Simulation summary

[r2SCAN+rVV10] hydroxylated HfO2 (monoclinic) (001), 7.6 bridging OH/nm^2, reaction O-H* + O-Hf(NEtMe)3* → (O)2Hf(NEtMe)2* + HNEtMe (later ligand exchange; following O-H* + Hf(NEtMe)4 → O-Hf(NEtMe)3* + HNEtMe; the grafted Hf is bonded to two O and one OH of the surface), surface cell area 1.06 nm²: d(H–N) at the TS (bond formed) = 1.53 angstrom, transition-state interatomic distance of the O–H bond broken in the reaction = 1.08 angstrom, transition-state interatomic distance of the Hf–N bond broken in the reaction = 2.18 angstrom, minimum possible magnitude of the imaginary frequency at the saddle point = 420 cm⁻¹
[optB88-vdW//rev-vdW-DF2] Rh(CH2CHCH2)2 on Rh(211) (remark: the same calculation in rev-vdW-DF2 missed its lab check): reaction energy of formation from solid rhodium, gaseous CH4 and gaseous H2 = 3.62 eV